[LAK on r²SCAN geometries] amorphous InGaZnO4 of low density (5.53 g/cm³), In atom (neighbours O at 2.10, 2.11, 2.12, 2.14 and 2.23 Å; nearest metal Ga at 2.94 Å; 2.54 Å from the defect) at an O vacancy (charge +1; the missing O was bonded to 2 In, 1 Ga and 1 Zn; nearest metals Ga at 1.7 Å, Zn at 2.0 Å, In at 2.5 Å, In at 2.9 Å and Ga at 3.2 Å) (remark: not checked against measurements; a learned potential made the glass; the isotropic part lacks core polarization; this form is never the stable one in HSE06): A_iso(¹¹⁵In) = 63.0 MHz, smallest-magnitude principal value of the ¹¹⁵In hyperfine tensor = 53.0 MHz, principal hyperfine parameter Aii of ¹¹⁵In (second largest in magnitude) = 55.0 MHz, A_max(¹¹⁵In) (hyperfine principal value of largest magnitude) = 80.0 MHz